First-principles data

| Formula | System | Method | Remark | Reaction energy (each species adsorbed separately) [eV] |
|---|---|---|---|---|
| breakdown of Al(CH3)2 already adsorbed on molybdenum (111) into Al(CH3)* and CH3* | - | optB88-vdW//rev-vdW-DF2 | this method puts whole depositions too far uphill | -0.03 |
| the reaction Ru(PF3)5* → Ru(PF3)4* + PF3* on Ru(0001) precovered with 7.5 O per nm² | 1.59 nm² cell | rev-vdW-DF2 | this method puts whole depositions too far uphill; an adsorbed state may be short-lived | -1.27 |
| elementary step O2* → 2O* on Ir(111) with an O precoverage of 5.8 × 10¹⁴ atoms/cm² | 1.03 nm² surface supercell | r2SCAN+rVV10//rev-vdW-DF2 | not checked against measurements | -2.07 |